Pt₅SSe₄Te₅ (P3m1), biaxially strained by +0.5% in the (0001) plane by rSCAN => DOS near E_F (about ±0.4 eV) 0.341 states/eV per atom
Au₆In₅ (C2/m), uniaxial ε_[100] = -4.5%, ε_⊥ = 0 by HSE06 => DOS near E_F (about ±0.4 eV) 0.278 states/eV per atom, energy relative to the unstrained structure 24.34 meV/atom, uniaxial stress (tension positive) -8.735 GPa
Ge₂LaMnPt (I4̄m2), biaxially strained by -2% in the (001) plane by HSE06 => DOS near E_F (about ±0.4 eV) 0.245 states/eV per atom, highest spin moment of any atom 4.141 μB
Hf₃O₈V (R3̄m) by TASK => DOS near E_F (about ±0.4 eV) 0.193 states/eV per atom, DOS spin polarization near E_F 99.99 %, highest spin moment of any atom 1.312 μB